Calculations on a 3-atom Pt cluster on TiN(111), with a full layer of F in the places of the next N (lowest form found, including any reaction with the surface) with r2SCAN+rVV10 (remark: this method missed its lab check; may include a change of the surface itself; it reacts with the surface, and a lower structure may well be missing; an idealized termination) yield an island binding energy per atom with respect to well-separated adatoms (> 0 if bound) of 0.77 eV, an energy per atom above the bulk-metal reference of 1.61 eV and an average energy per atom needed to remove all atoms of the cluster from the surface to vacuum as free atoms of 4.50 eV.
Calculations on Mo_2 on bare Si(100)-p(2×2) with tilted (buckled) dimers (best structure from the search, no reaction with the substrate) with r2SCAN+rVV10 (remark: this method missed its lab check; may include a change of the surface itself; rests on an intact structure that is metastable against reacting with the surface) yield an island binding energy per atom with respect to well-separated adatoms (> 0 if bound) of 0.46 eV, a detachment energy of one atom to an isolated adatom of 0.92 eV, an energy per atom above the bulk-metal reference of 1.43 eV and an average energy per atom needed to remove all atoms of the cluster from the surface to vacuum as free atoms of 4.56 eV.